An In atom (bonded to 6 O; 2.68 Å from the defect) at interstitial H (charge +1; as a hydroxyl; nearest metals Zn at 2.3 Å, In at 2.6 Å, In at 2.7 Å, In at 2.7 Å and In at 2.8 Å) in amorphous In-Zn oxide (In:Zn = 2:1) was studied in HSE06 on r²SCAN geometries (remark: such values missed their lab check, which had only other elements; a learned potential made the glass; the structure isn't a minimum in HSE06), where its ¹¹⁵In nuclear quadrupole coupling constant (C_Q) equals -162 MHz.